Simulation summary

bare W(100) surface, one impact of a neutral 8 eV He atom, incident along the normal, on a line that passes 1.63 Å from W at the top and 1.06 Å from W 1.5 Å below the top, slab at 0 K by r²SCAN molecular dynamics (remark: one trajectory, not a mean) => d_max(He) below the top atom of the target (negative above it) 0.64 Å, projectile–W distance of closest approach 1.43 Å, max. recoil energy (target W atoms) 0.33 eV